[r2SCAN + one-dimensional multiphonon theory with HSE06 coupling] 3C-silicon carbide, Zn_{Si} defect, net magnetization 1 μB (q = -1), 0 μB (q = -2) (remark: from an extrapolated curve; other routes probably dominate; such values missed their lab check badly, and real capture can be far faster): hole capture cross-section σ_p at 300 K via direct multiphonon emission, defect charge q = -2 before capture = 2.6e-16 cm²
[DD-r2SCAN + one-dimensional multiphonon theory with HSE06 coupling] ordered Hf0.5Zr0.5O2 (space group Pc), Cr_{Hf} defect, net magnetization 1 μB (q = +1), 2 μB (q = 0) (remark: the host also self-traps holes; from an extrapolated curve; such values missed their lab check badly, and real capture can be far faster): hole capture cross-section σ_p at 300 K via direct multiphonon emission, defect charge q = 0 before capture = 7.9e-16 cm²
[HSE06 + one-dimensional multiphonon theory] gallium nitride (GaN), V_{Ga}–Al_{Ga} complex, net magnetization 1 μB (q = -2), 0 μB (q = -3) (remark: such values missed their lab check badly, and real capture can be far faster): electron capture cross section by direct multiphonon emission at 300 K for the defect in charge state -2 = 2e-20 cm², electron capture cross section by direct multiphonon emission at 150 K for the defect in charge state -2 = 2.1e-21 cm², electron capture cross section by direct multiphonon emission at 450 K for the defect in charge state -2 = 5.7e-20 cm², electron trapping coefficient at 300 K via direct multiphonon emission, trap charge state -2 prior to capture = 5.1e-13 cm³/s, activation energy of the electron capture cross-section near 300 K, charge state -2 = 0.07 eV
[r2SCAN + one-dimensional multiphonon theory with HSE06 coupling] gallium arsenide (GaAs), Ga_{As} defect, net magnetization 3 μB (q = +1), 2 μB (q = 0) (remark: the spin is unsure; one charge would lose its carrier to a band; such values missed their lab check badly, and real capture can be far faster): hole capture cross-section σ_p at 300 K via direct multiphonon emission, defect charge q = 0 before capture = 1.5e-16 cm²
[HISS + one-dimensional multiphonon theory with HSE06 coupling] anatase TiO2 (space group I41/amd), Zn on Ti's site, net spin 1 μB at charge -1 and 0 μB at charge -2 (remark: one charge is never the lowest (negative U); the host also self-traps holes; near or past the s-wave limit, so it only shows fast capture; such values missed their lab check badly, and real capture can be far faster): hole capture cross-section σ_p at 300 K via direct multiphonon emission, defect charge q = -2 before capture = 9.8e-14 cm²
[HISS + one-dimensional multiphonon theory with HSE06 coupling] zinc oxide (ZnO), Te_{O} defect, net magnetization 1 μB (q = +1), 0 μB (q = 0) (remark: from an extrapolated curve; depends on where the coupling is taken; such values missed their lab check badly, and real capture can be far faster): hole capture cross-section σ_p at 300 K via direct multiphonon emission, defect charge q = 0 before capture = 1.8e-17 cm²
[DD-r2SCAN + one-dimensional multiphonon theory with HSE06 coupling] tetragonal STO (space group I4/mcm), Re_{Ti} defect, net magnetization 0 μB (q = +3), 1 μB (q = +2) (remark: the carrier changes its orbital on the way; depends on the cell's size; may include a distortion of the host itself; from an extrapolated curve; other routes probably dominate; such values missed their lab check badly, and real capture can be far faster): electron capture cross section by direct multiphonon emission at 300 K for the defect in charge state +3 = 1.8e-15 cm²
[HISS + one-dimensional multiphonon theory with HSE06 coupling] m-hafnia, V_{O}–Ti_{Hf} complex, O site type: 3 × Hf at mean 2.08 Å, spin polarization 2 μB at q = 0 and 1 μB at q = -1, metastable minimum used for q = -1 (remark: such values missed their lab check badly, and real capture can be far faster): electron capture cross section by direct multiphonon emission at 300 K for the defect in charge state 0 = 6.4e-17 cm²